First-principles data

Task: estimate the r²SCAN result for Ti5MnRh4 (P4/mmm, tetragonal).
Answer: average Bader volume per Ti atom 9.6 Å³, average Bader volume per Mn atom 15.9 Å³ and average Bader volume per Rh atom 20.0 Å³

Task: estimate the r²SCAN result for Al10Si2O19 (Cmc2_1, orthorhombic).
Answer: average Bader volume per Al atom 3.4 Å³, average Bader volume per Si atom 2.8 Å³ and average Bader volume per O atom 15.1 Å³

Task: estimate the r²SCAN result for Zr4Ta3 (I4/mmm, tetragonal).
Answer: average Bader volume per Zr atom 19.2 Å³ and average Bader volume per Ta atom 23.0 Å³

Q: What does r²SCAN give for Ti2Mn2Ir2ZnAl (P-4m2, tetragonal)?
A: The average Bader volume per Ti atom is 9.6 Å³, the average Bader volume per Mn atom is 12.8 Å³, the average Bader volume per Ir atom is 25.4 Å³, the average Bader volume per Zn atom is 12.4 Å³ and the average Bader volume per Al atom is 6.7 Å³.

Task: estimate the r2SCAN+rVV10 result for dithallium triselenide (C2/c, monoclinic).
Answer: average Bader volume per Tl atom 28.1 Å³ and average Bader volume per Se atom 27.2 Å³

Q: What does r2SCAN+rVV10 give for C12H10Br3N2Sb (P-1, triclinic)?
A: The average Bader volume per N atom is 14.2 Å³, the average Bader volume per H atom is 6.1 Å³, the average Bader volume per C atom is 10.8 Å³, the average Bader volume per Sb atom is 20.6 Å³ and the average Bader volume per Br atom is 38.2 Å³.

Task: estimate the r2SCAN+U result for Ba2PuO2(PO4)2 (C2/m, monoclinic).
Answer: average Bader volume per Ba atom 24.9 Å³, average Bader volume per Pu atom 14.4 Å³, average Bader volume per P atom 2.9 Å³ and average Bader volume per O atom 16.3 Å³

Q: What does r2SCAN+U give for Ba2CaCuMn2F14 (C2/c, monoclinic)?
A: The average Bader volume per Ba atom is 23.5 Å³, the average Bader volume per Ca atom is 11.2 Å³, the average Bader volume per Cu atom is 9.3 Å³, the average Bader volume per Mn atom is 7.5 Å³ and the average Bader volume per F atom is 13.6 Å³.

Task: estimate the r2SCAN+rVV10 result for Sr3TaAs4 (Pnma, orthorhombic).
Answer: average Bader volume per Sr atom 20.4 Å³, average Bader volume per Ta atom 18.4 Å³ and average Bader volume per As atom 36.0 Å³

Task: estimate the r2SCAN+rVV10 result for Cs4Ce3USe8 (R-3m, rhombohedral).
Answer: average Bader volume per Cs atom 38.6 Å³, average Bader volume per Ce atom 21.8 Å³, average Bader volume per U atom 23.2 Å³ and average Bader volume per Se atom 39.2 Å³

Q: What does r²SCAN give for GdCmS3 (Pnma, orthorhombic)?
A: The average Bader volume per Gd atom is 16.4 Å³, the average Bader volume of Cm is 18.9 Å³ and the average Bader volume per S atom is 25.9 Å³.

Task: estimate the r²SCAN result for Ba4YPt3O12 (C2/m).
Answer: average Bader volume per Ba atom 23.5 Å³, average Bader volume per Y atom 11.7 Å³, average Bader volume per Pt atom 12.2 Å³ and average Bader volume per O atom 13.3 Å³